compound, case, method, remark, reaction energy for uptake of the ligand [eV]
bare monoclinic ZrO2(-111), "reaction Zr(CH3COO)2* + CH3COOH(g) → Zr(CH3COO)3* + H* (on O) at a top Zr atom (originally bonded to 6 O), 1.33 nm² cell", HSE06-D3(BJ)//r2SCAN+rVV10, not checked against measurements; a state may be metastable, -1.93